First-principles data

1. Ba2LaFe3O9 (P4/mmm, tetragonal): DFT (r2SCAN) E_form -2.43 eV/atom